First-principles data

## gas-phase dissociative electron attachment e⁻ + GaF3(NHMe2) → GaF2(NHMe2) + F⁻
CCSD(T)//ωB97X-D3(BJ) results
remark: not checked against measurements
thermochemical reaction threshold ΔE(0 K): 2.48 eV

## gas-phase dissociative ionization e⁻ + TeMePh → TeMe + Ph⁺ + 2 e⁻
r2SCAN-D4//ωB97X-D3(BJ) results
remark: not checked against measurements
thermochemical reaction threshold ΔE(0 K): 10.73 eV

## gas-phase dissociative electron attachment e⁻ + AsMe2(OtBu) → AsMe(OtBu)⁻ + CH3
CCSD(T)//ωB97X-D3(BJ) results
remark: not checked against measurements
thermochemical reaction threshold ΔE(0 K): 1.89 eV

## gas-phase dissociative ionization e⁻ + Ti(NCO)(NMe2)3 → Ti(NCO)(NMe2)2⁺ + NMe2 + 2 e⁻
ωB97M-V//ωB97X-D3(BJ) results
remark: not checked against measurements
thermochemical reaction threshold ΔE(0 K): 9.80 eV

## gas-phase dissociative electron attachment e⁻ + Ge(MeCp)2 → Ge(MeCp)⁻ (rearranged) + MeCp
ωB97M-V//ωB97X-D3(BJ) results
remark: not checked against measurements
thermochemical reaction threshold ΔE(0 K): 2.17 eV

## gas-phase dissociative ionization e⁻ + InMe(NMe2)2 → InMe(NMe2) + NMe2⁺ (rearranged) + 2 e⁻
r2SCAN-D4//ωB97X-D3(BJ) results
remark: not checked against measurements
thermochemical reaction threshold ΔE(0 K): 8.15 eV

## gas-phase dissociative electron attachment e⁻ + Te(NH2)(OtBu) → Te(NH2) + OtBu⁻
CCSD(T)//ωB97X-D3(BJ) results
remark: not checked against measurements
thermochemical reaction threshold ΔE(0 K): 0.62 eV

## gas-phase ion-pair formation e⁻ + SeCl(OSiMe3) → Se(OSiMe3)⁺ + Cl⁻ + e⁻
B2GP-PLYP-D3(BJ)//ωB97X-D3(BJ) results
remark: not checked against measurements
thermochemical reaction threshold ΔE(0 K): 7.04 eV

## dissociative ionization channel e⁻ + MoCl5(SH) → MoCl4(SH)⁺ + Cl + 2e⁻ (gas phase, cation as an ion–neutral complex)
CCSD(T)//ωB97X-D3(BJ) results
remark: not checked against measurements; some of this molecule's thresholds have a large triples correction
thermochemical reaction threshold ΔE(0 K): 9.14 eV

## gas-phase dissociative electron attachment e⁻ + CrCp(OH) → CrCp⁻ + OH
r2SCAN-D4//ωB97X-D3(BJ) results
remark: not checked against measurements
thermochemical reaction threshold ΔE(0 K): 3.39 eV

## gas-phase dissociative ionization e⁻ + SbH(NEtMe)2 → Sb(NEtMe)2⁺ + H + 2 e⁻
r2SCAN-D4//ωB97X-D3(BJ) results
remark: not checked against measurements
thermochemical reaction threshold ΔE(0 K): 8.42 eV

## gas-phase dissociative electron attachment e⁻ + WCl5(OSiMe3) → WCl5 + OSiMe3⁻
PBE0-D3(BJ)//ωB97X-D3(BJ) results
remark: not checked against measurements
thermochemical reaction threshold ΔE(0 K): 0.77 eV

## VCl2(NiPr2) + Cl⁻ channel of DEA to gaseous VCl3(NiPr2)
PBE0-D3(BJ)//ωB97X-D3(BJ) results
remark: not checked against measurements
thermochemical reaction threshold ΔE(0 K): -0.24 eV

## gas-phase dissociative electron attachment e⁻ + NbO(OH)(OiPr)2 → NbO(OiPr)2 + OH⁻
PBE0-D3(BJ)//ωB97X-D3(BJ) results
remark: not checked against measurements
thermochemical reaction threshold ΔE(0 K): 3.43 eV

## gas-phase dissociative ionization e⁻ + GaMe2(NMe3) → GaMe2⁺ + NMe3 + 2 e⁻
CCSD(T)//ωB97X-D3(BJ) results
remark: not checked against measurements
thermochemical reaction threshold ΔE(0 K): 6.81 eV

## gas-phase dissociative ionization e⁻ + TiCl3(dmp) → TiCl3⁺ + dmp + 2 e⁻, dmp: 3-dimethylaminopropyl
PBE0-D3(BJ)//ωB97X-D3(BJ) results
remark: not checked against measurements
thermochemical reaction threshold ΔE(0 K): 11.65 eV

## gas-phase dissociative electron attachment e⁻ + TeCl(OSiMe3) → Te(OSiMe3) + Cl⁻
B2GP-PLYP-D3(BJ)//ωB97X-D3(BJ) results
remark: not checked against measurements
thermochemical reaction threshold ΔE(0 K): -0.87 eV

## gas-phase dissociative ionization e⁻ + Co(CO)(NO)(PMe3) → Co(CO)(NO) + PMe3⁺ + 2 e⁻
B2GP-PLYP-D3(BJ)//ωB97X-D3(BJ) results
remark: not checked against measurements
thermochemical reaction threshold ΔE(0 K): 9.46 eV

## the gas-phase dissociative electron attachment e⁻ + LaH(NEtMe)2 → La(NEtMe)2⁻ + H
B2GP-PLYP-D3(BJ)//ωB97X-D3(BJ) results
remark: not checked against measurements
thermochemical reaction threshold ΔE(0 K): 2.26 eV

## gas-phase dissociative electron attachment e⁻ + V(NtBu)F3 → V(NtBu)F2 + F⁻
ωB97M-V//ωB97X-D3(BJ) results
remark: not checked against measurements; the double hybrid and the other functionals disagree
thermochemical reaction threshold ΔE(0 K): 1.55 eV

## gas-phase ion-pair formation e⁻ + Ta(NtBu)(NMe2)3 → Ta(NtBu)(NMe2)2⁻ + NMe2⁺ (rearranged) + e⁻
B2GP-PLYP-D3(BJ)//ωB97X-D3(BJ) results
remark: not checked against measurements
thermochemical reaction threshold ΔE(0 K): 9.31 eV

## the gas-phase dissociative electron attachment e⁻ + TiCl4(NCMe) → TiCl3(NCMe) + Cl⁻, NCMe: acetonitrile
CCSD(T)//ωB97X-D3(BJ) results
remark: not checked against measurements; some of this molecule's thresholds have a large triples correction
thermochemical reaction threshold ΔE(0 K): -0.29 eV

## gas-phase dissociative ionization e⁻ + Te(NEt2)(OH) → Te(OH) + NEt2⁺ (rearranged) + 2 e⁻
r2SCAN-D4//ωB97X-D3(BJ) results
remark: not checked against measurements
thermochemical reaction threshold ΔE(0 K): 7.02 eV

## gas-phase dissociative ionization e⁻ + Ta(NMe2) → Ta + NMe2⁺ (rearranged) + 2 e⁻
CCSD(T)//ωB97X-D3(BJ) results
remark: not checked against measurements; an atom's spin-orbit lowering may be too small
thermochemical reaction threshold ΔE(0 K): 9.30 eV

## gas-phase ion-pair formation e⁻ + GaMe(OSiMe3) → Ga(OSiMe3)⁺ + CH3⁻ + e⁻
CCSD(T)//ωB97X-D3(BJ) results
remark: not checked against measurements
thermochemical reaction threshold ΔE(0 K): 9.64 eV

## gas-phase ion-pair formation e⁻ + Mn(OH)(Me-amd) → Mn(Me-amd)⁺ + OH⁻ + e⁻, Me-amd: N,N'-dimethylacetamidinato
r2SCAN-D4//ωB97X-D3(BJ) results
remark: not checked against measurements
thermochemical reaction threshold ΔE(0 K): 8.71 eV

## gas-phase dissociative electron attachment e⁻ + Cr(CO)5(CNMe) → Cr(CO)5 + CNMe⁻ (as loosely held pieces), CNMe: methyl isocyanide
r2SCAN-D4//ωB97X-D3(BJ) results
remark: not checked against measurements
thermochemical reaction threshold ΔE(0 K): 2.17 eV

## the gas-phase ion-pair formation e⁻ + BCl2(iPr-amd) → BCl(iPr-amd)⁺ + Cl⁻ + e⁻, iPr-amd: N,N'-diisopropylacetamidinato
PBE0-D3(BJ)//ωB97X-D3(BJ) results
remark: not checked against measurements
thermochemical reaction threshold ΔE(0 K): 6.16 eV

## the gas-phase dissociative electron attachment e⁻ + PdF(hfac) → PdF + hfac⁻, hfac: hexafluoroacetylacetonato
B2GP-PLYP-D3(BJ)//ωB97X-D3(BJ) results
remark: not checked against measurements
thermochemical reaction threshold ΔE(0 K): -1.20 eV

## gas-phase dissociative ionization e⁻ + SeH(SMe) → SeH + SMe⁺ (rearranged) + 2 e⁻
PBE0-D3(BJ)//ωB97X-D3(BJ) results
remark: not checked against measurements
thermochemical reaction threshold ΔE(0 K): 10.37 eV

## reaction P(CF3)2(g) + e⁻ → P(CF3)(g) + CF3⁻(g)
CCSD(T)//ωB97X-D3(BJ) results
remark: not checked against measurements
thermochemical reaction threshold ΔE(0 K): 0.98 eV

## gas-phase ionizing electron–AlCl(NiPr2) collision yielding AlCl + NiPr2⁺ + 2e (fragment ion rearranged)
CCSD(T)//ωB97X-D3(BJ) results
remark: not checked against measurements
thermochemical reaction threshold ΔE(0 K): 6.54 eV